Formula, Space group, Case, Functional, Result
CdZnSeTe, R3m, "neutral Cd-on-Zn antisite, 28-atom cell, from the pure elements", DFT-PBE, energy of formation 0.2 eV
monoclinic BeGeAsP, Pm, "neutral vacant phosphorus site (next to 3 Be and 1 Ge), simulation box of 32 atoms", DFT-PBE, average outward displacement of the defect's nearest neighbors 0.259 angstrom; maximum host-atom displacement Δr_max 0.514 angstrom
Cd6SSe2Te3, Cm, -, PBE+D3(BJ), formation energy per atom -0.4 eV/atom
orthorhombic TiSi (titanium monosilicide), Cmmm, "(010) face, 16.8 Å thick film", r²SCAN+rVV10, surface energy σ 1.4 J m-2
GaAlSb2, P-4m2, "Bi substituting for Sb, 1 in 16", DFT-PBEsol, lattice parameter a 4.344 angstrom; lattice parameter c 6.142 angstrom; ⟨d⟩ from the doped site to its 4 NNs 2.716 angstrom; relative change in volume per atom 0.594 %
(11-20)-oriented rhombohedral ordered Ga0.4Al0.6As0.8Sb0.2 surface, R3m, 6.1 Å thick film, DFT-r2SCAN, CBM depth below vacuum 4.9 eV
(10-10)-oriented trigonal ordered In0.5Al0.5As surface, P-3m1, 13.3 Å thick film, SevenNet-l3i5 (machine-learned potential), surface energy σ 0.4 J m-2
rhombohedral NaYS2 (sodium yttrium sulfide), R-3m, "cadmium substituting for sodium, with 14.3% cadmium", DFT-r2SCAN, lattice parameter a 3.954 angstrom; lattice parameter c 19.84 angstrom; ⟨d⟩ from the doped site to its 6 NNs 2.839 angstrom; relative change in volume per atom -0.787 %
rhombohedral Bi2Te3 (dibismuth tritelluride), R-3m, "atomically thin sheet, 2-layer", PBE+D3(BJ), energy of cleavage 0.5 J m-2
(11-20)-oriented rhombohedral AlCuAg surface, R3m, 4.3 Å thick film, PET-MAD-S 1.6 (machine-learned potential), surface energy σ 1.3 J m-2
PbCd5Se3S2Te, Cm, -, DFT-PBE, formation energy per atom -0.6 eV/atom
InAlGa2S6, Cm, "(010) surface, 5.5 Å film", HSE06@PBE, calculated electronic band gap 2.7 eV